NaLiPtF$_{6}$ (space group P$\bar{3}$1c) / r2SCAN meta-GGA / formation energy per atom: -2.3 eV per atom
ZrTiCoIr (space group F$\bar{4}$3m) / r2SCAN meta-GGA / formation energy per atom: -0.6 eV per atom
Ti$_{3}$IrO (space group I4/mcm) / r2SCAN meta-GGA / formation energy per atom: -1.6 eV per atom
Tl$_{4}$N$_{2}$Br$_{5}$ (space group C2/m) / r2SCAN+rVV10 / formation energy per atom: -0.7 eV per atom
AgHgPaBr$_{6}$ (space group P$\bar{3}$1c) / r2SCAN+rVV10 / formation energy per atom: -1.1 eV per atom
RbTl$_{3}$Pa$_{2}$Se$_{6}$ (space group C2/m) / r2SCAN+rVV10 / formation energy per atom: -1.2 eV per atom
MgAl7 (space group Fm-3m) / r2SCAN meta-GGA / formation energy per atom: 0.0 eV per atom
YScRh (space group P$\bar{6}$2m) / r2SCAN meta-GGA / formation energy per atom: -0.7 eV per atom
MgNb$_{4}$VO$_{12}$ (space group P1) / r2SCAN+U / formation energy per atom: -2.9 eV per atom
C7H9Cl4Hg2NO (space group P-1) / r2SCAN+rVV10 / formation energy per atom: -0.3 eV per atom
NaPuO$_{3}$ (space group Pnma) / r2SCAN meta-GGA / formation energy per atom: -2.7 eV per atom
C$_{11}$H$_{8}$Br$_{3}$HgN$_{3}$O (space group C2/m) / r2SCAN+rVV10 / formation energy per atom: -0.1 eV per atom